Simulation summary

| compound | system | method | remark | segregation energy vs. lowest-energy bulk site in Mo (E_seg < 0: bound) [eV] |
|---|---|---|---|---|
| oxygen as an interstitial impurity at the asymmetric 35.4° Σ27 boundary (1 -4 1)∥(-11 -4 5) of bcc molybdenum | rank 55 among 87 sites, lowest MLIP energy first, solute density 0.79 nm⁻² | RPBE | not checked against measurements; the solute changed the boundary's structure | -1.85 |